Crystal; System; Theory; Remark; ¹⁷O QCC (C_Q) [MHz]
a-InGaZnO4 (cooling rate 270 K/ps); O atom (bonded to 1 Ga and 3 Zn at 1.90 to 2.06 Å), quenched sample no. 3, free of defects; r²SCAN with semicore states; "such values missed their lab check; a learned potential made the glass"; 2.32